gas-phase reaction In(NMe2)3 + NH3 → In(NH2)(NMe2)2 + HNMe2; PBE0-D3(BJ) (remark: not checked against measurements); reaction enthalpy ΔH_r at T = 298 K: -5.6 kJ mol⁻¹; molar reaction entropy Δ_rS_m at 298 K and 1 bar: 46 J/(mol K)
pristine Co(0001), reaction AcOH → OAc* + H* (by O-H scission; AcOH = acetic acid), 0.84 nm² cell, gas at 10 Pa; transition-state theory on r2SCAN+rVV10 (remark: this method missed its lab check on sticking probabilities; assumes that the H is carried off); log₁₀ of the net reaction rate per surface site (s⁻¹) at 150 °C, side reactions ignored: 4.5; log₁₀ of the net reaction rate per surface site (s⁻¹) at 250 °C, side reactions ignored: 4.5; log₁₀ of the net reaction rate per surface site (s⁻¹) at 350 °C, side reactions ignored: 4.4; log₁₀ of the net reaction rate per surface site (s⁻¹) at 450 °C, side reactions ignored: 4.4
InGaZnO4 (amorphous, low density, 5.53 g/cm³), O atom (neighbours Ga at 1.91 Å (which has 4 O), Zn at 1.91 Å (4 O), In at 2.05 Å (3 O); 2.42 Å from the defect) at an O vacancy holding one H (charge 0; as H on metal; the missing O was bonded to 3 In and 1 Ga; nearest metals Ga at 1.9 Å, In at 2.3 Å, In at 2.5 Å, In at 2.8 Å and In at 2.9 Å); LAK on r2SCAN geometries (remark: not checked against measurements; a learned potential made the glass; this form is never the stable one in HSE06); Fermi contact coupling A_iso of ¹⁷O: -34.1 MHz; smallest-magnitude principal component of the oxygen-17 hyperfine interaction: -20.9 MHz; ¹⁷O hyperfine coupling A_yy (intermediate-magnitude principal value): -21.4 MHz; principal value of A(¹⁷O) with the largest magnitude: -60.1 MHz
SiH3Cl on a (2×2)-O overlayer at hcp hollows on Ru(0001), θ_O = 1/4 ML, coverage 0.99 per nm², intact; vdW-DF2 (remark: at best metastable, as a reacted form is lower in r2SCAN+rVV10); shortest adsorbate–surface Cl–Ru distance: 2.85 Å